DFT results

According to r2SCAN+rVV10, interstitial C at the coincidence interface of Si-terminated CoSi2(111) with two sheets of graphene (most stable site, solute coverage 1 atom/1.10 nm², coincidence of 3:7 surface cells, twist angle 10.9°, in-plane strain in graphene of 0.1% and 0.1%) (remark: an idealized interface, with no sites tried inside the graphene) has a d_min(C-Si) at the C solute of 2.03 Å and a Bader charge on the C solute atom of -2.52 e.